First-principles data

With r2SCAN+D4, we obtain for rhombohedral antimony sesquioxide (Sb2O3) [R3m, no. 160] a magnetization M of 0.00 μB per atom.

With r2SCAN+rVV10, we obtain for AgHgMnCl5 [Cc] a magnetization M of 0.00 μB per atom.

Calculations on cubic LiSnY [F-43m, no. 216] with DFT-r2SCAN yield a magnetization M of 0.00 μB per atom.

Calculations on triclinic CHN2Cl2 [P-1, no. 2] with r2SCAN+D4 yield a magnetization M of 0.00 μB per atom.

With DFT-PBE, we obtain for K2TaSbO6 [Fm-3m] a magnetization M of 0.00 μB per atom.

Calculations on cubic SnV3 [Pm-3n, no. 223] with DFT-r2SCAN yield a magnetization M of 0.00 μB per atom.

With DFT-r2SCAN, we obtain for orthorhombic Cu3O4Pb [Imma, no. 74] a magnetization M of 0.00 μB per atom.

With r2SCAN+rVV10, we obtain for rhombohedral germanium(II) sulfide (GeS) [R3m, no. 160] a magnetization M of 0.00 μB per atom.